First-principles data

| formula | space group | theory | volume [A^3/atom] |
|---|---|---|---|
| Rb$_{2}$YAuCl$_{6}$ | Fm$\bar{3}$m | SevenNet-0 (machine-learned potential) | 31.3 |
| Al4P3N | P-43m | GGA-PBEsol | 17.4 |